Calculated properties

Crystal & Case & Functional & Remark & XPS chemical shift of Ti 2p3/2 from the substrate component [eV] \\
\hline
bare C54-TiSi2(001) & surface Ti atom (bonded to 7 Si, and to N of the adsorbate; 0.1 Å above the adsorbate-free surface's top heavy atom; one of 2 alike) beside intact adsorbed Zr(NMe2)4, coverage 0.64 per nm² & RPBE ΔSCF on r2SCAN+rVV10 geometries & its lab check passed, but had no case like this; the thin slab distorts; the surface is metastable, as it has a lower form; a bond of the surface opens & 0.66 \\